DFT results

## β-Si3N4 (P63/m), interstitial N, charge -1, on the N site with 3 Si at 1.73 to 1.74 Å, atom: N with 3 Si at 1.67 to 1.74 Å, 2.3 Å from the defect
PBEsol ΔSCF on r²SCAN geometries results
remark: such values missed their lab check
N 1s XPS chemical shift vs. the equivalent site in the defect-free crystal: -1.00 eV
N 1s binding energy minus its site-averaged value in the defect-free lattice: -1.29 eV